Computed values

formula & functional & remark & thermochemical threshold at 0 K [eV] \\
\hline
electron-impact dissociative attachment of TaOF gas forming TaO and F⁻ & r2SCAN-D4//ωB97X-D3(BJ) & not checked against measurements & 2.87 \\